## Fe$_{5}$MnSi$_{2}$ (P$\bar{4}$m2, #115)
SevenNet-l3i5 (machine-learned potential) results
remark: without LO-TO splitting
top zone-centre optical mode: 357 1/cm

## InGaPAs (Pm, #6)
DFT (PBEsol) results
mean atomic volume: 24.0 Å³ per atom

## BaHfSe3 (P63/mmc)
LAK results
remark: doubtful: it includes the strain energy of another functional's geometry
ΔH$_{f}$: -1.79 eV/atom

## Pt$_{3}$SiGe$_{4}$ (Pm, #6)
PET-OMat-S (machine-learned potential) results
mean atomic volume: 18.3 Å³ per atom

## ZrRuCoMg (F-43m)
MACE-MPA-0 (machine-learned potential) results
mean atomic volume: 15.7 Å³ per atom

## Ag$_{3}$Ge (Pm$\bar{3}$m, #221)
DFT (PBEsol) results
ΔH$_{f}$: 0.07 eV/atom

## RhCo (C2/m, #12)
vdW-DF-cx results
magnetic moment: 0.80 μB per atom

## YRhH$_{6}$ (R$\bar{3}$m, #166), uniaxial [0001] strain of -2%
SevenNet-0 (machine-learned potential) results
elastic strain energy: 1.141 meV atom⁻¹
uniaxial tensile stress (negative in compression): -2.086 GPa